We ran PET-MAD-S 1.6 (machine-learned potential) on the (001) surface of W4AlSe8 (F-43m) (10.1 Å film) and found that its surface energy σ is 0.5 J/m2.
We ran DFT-HSE06 on the (110) surface of LaYInGa (P4mm) (10.4 Å film) (remark: doubtful: it includes the strain energy of another functional's geometry) and found that its surface energy σ is 0.9 J/m2.
When the (11$\bar{2}$0) surface plane of YbCuSb (No. 186) (thickness t = 8.9 Å) is calculated with SevenNet-l3i5 (machine-learned potential), the surface energy σ is 0.7 J/m2.
We ran DFT-PBEsol on the (100) surface plane of CaMnF$_{6}$ (No. 12) (thickness t = 3.9 Å) and found that its surface energy σ is 0.4 J/m2.
We ran r²SCAN+SOC on the (0001) surface plane of Mg$_{2}$In$_{7}$ (No. 162) (thickness t = 7.3 Å) and found that its surface energy σ is 0.5 J/m2.
We ran rMS-RPBEl on the (10$\bar{1}$0) surface plane of SrCa$_{2}$MgAu$_{4}$ (No. 166) (thickness t = 7.2 Å) (remark: doubtful: it includes the strain energy of another functional's geometry) and found that its surface energy σ is 0.6 J/m2.
We ran DFT-HSE06 on the (100) surface of SrPdAl3 (I4mm) (6.5 Å film) (remark: doubtful: it includes the strain energy of another functional's geometry) and found that its surface energy σ is 1.0 J/m2.
When the (110) surface plane of LaZn$_{4}$ (No. 63) (thickness t = 21.3 Å) is calculated with DFT-r2SCAN, the surface energy σ is 1.0 J/m2.
We ran MACE-MPA-0 (machine-learned potential) on the (101) surface of Ti5NiGa4 (P4/mmm) (11.0 Å film) and found that its surface energy σ is 2.0 J/m2.
When the (11$\bar{2}$0) surface plane of MgTi$_{5}$ (No. 187) (thickness t = 4.4 Å) is calculated with EAM (force field), the surface energy σ is 1.4 J/m2.
We ran r²SCAN+D3(BJ)-ATM on the (10$\bar{1}$0) surface plane of HfRhAs (No. 189) (thickness t = 22.9 Å) and found that its surface energy σ is 2.2 J/m2.
When the (10-10) surface of LiC6 (P6/mmm) (3.7 Å film) is calculated with PET-OMat-S (machine-learned potential), the surface energy σ is 3.6 J/m2.
When the (101) surface plane of NbRu$_{3}$Ge$_{2}$ (No. 123) (thickness t = 11.4 Å) is calculated with mBEEF (remark: doubtful: it includes the strain energy of another functional's geometry), the surface energy σ is 2.1 J/m2.
We ran HSEsol on the (100) surface plane of NbSi$_{2}$C$_{3}$ (No. 44) (thickness t = 9.4 Å) (remark: doubtful: it includes the strain energy of another functional's geometry) and found that its surface energy σ is 2.1 J/m2.
We ran MACE-MPA-0 (machine-learned potential) on the (010) surface plane of MnCo$_{2}$ (No. 63) (thickness t = 19.0 Å) and found that its surface energy σ is 2.2 J/m2.
We ran DFT-HSE06 on the (101) surface plane of Sr$_{4}$CaZn (No. 123) (thickness t = 11.5 Å) (remark: doubtful: it includes the strain energy of another functional's geometry) and found that its surface energy σ is 0.6 J/m2.
We ran HSE12 on the (110) surface of SrSnS2 (Pmn21) (11.7 Å film) (remark: doubtful: it includes the strain energy of another functional's geometry) and found that its surface energy σ is 0.6 J/m2.
When the (11$\bar{2}$0) surface plane of BaInGe (No. 156) (thickness t = 4.6 Å) is calculated with DFT-r2SCAN, the surface energy σ is 0.7 J/m2.
When the (11-20) surface of BaCuZn2 (R-3m) (8.5 Å film) is calculated with SOGGA (remark: doubtful: it includes the strain energy of another functional's geometry), the surface energy σ is 0.9 J/m2.
We ran AM05 on the (100) surface plane of ordered In$_{0.4}$Al$_{0.6}$Sb (No. 119) (thickness t = 6.7 Å) (remark: doubtful: it includes the strain energy of another functional's geometry) and found that its surface energy σ is 0.5 J/m2.
When the (100) surface plane of SrMgPdGe$_{2}$ (No. 119) (thickness t = 6.4 Å) is calculated with MACE-MPA-0 (machine-learned potential), the surface energy σ is 0.9 J/m2.
When the (101) surface of Ti2Cr (I4/mmm) (5.8 Å film) is calculated with PET-OMat-S (machine-learned potential), the surface energy σ is 2.2 J/m2.
We ran DFT-PBEsol on the (110) surface of AuSn (P4/mmm) (19.5 Å film) and found that its surface energy σ is 0.5 J/m2.
We ran DFT-PBEsol on the (100) surface of BaAu2InSn (I-4m2) (9.3 Å film) and found that its surface energy σ is 0.7 J/m2.